Simulation summary

Calculations on gaseous GeCl2(NEt2) (name: dichloro(diethylamido)germanium) with binary-encounter-Bethe (BEB) theory on Hartree-Fock orbitals with an ωB97M-V threshold (remark: not checked against measurements; its ionization threshold is unsure) yield a peak electron-impact total ionization cross section (TICS) of 21.4 Å² and an E(σ$_{max}$) for electron-impact ionization of 73 eV.

With HSE06//r2SCAN+rVV10, we obtain for the reaction O(surface) + H2S(g) → S(surface) + H2O(g) on initially bare (-111)-oriented monoclinic HfO$_2$ with 5.3 × 10¹⁴ S atoms/cm² incorporated in place of O (lateral cell area of 1.31 nm²) (remark: not checked against measurements) a cumulative average reaction energy up to this coverage, starting from zero of 0.10 eV and a coverage-averaged reaction energy, 3.1 nm⁻² → this coverage of 0.50 eV.

With r2SCAN on r2SCAN+rVV10 geometries, we obtain for a C atom (bonded to 3 H and C; one of 3 alike) of gaseous triethoxyborane (B(OEt)3) (isolated gas-phase molecule) a ground-state Bader charge of C of 0.11 e and a Bader charge on C in the core-hole state, including the charge of the hole of -1.07 e.

Calculations on Zr in place of one Al atom 4.4 Å below the Al/Ir-terminated IrAl(110) surface with rev-vdW-DF2 yield a Zr height above the topmost atoms of the clean surface of -4.32 Å, a Δr(Zr) relative to the lattice site of 0.08 Å, a nearest Zr–Ir separation of 2.64 Å, a nearest Zr–Al separation of 2.99 Å, a Bader net atomic charge Q(Zr) of 1.63 e and a maximum host-atom displacement Δr$_{max}$ of 0.17 Å.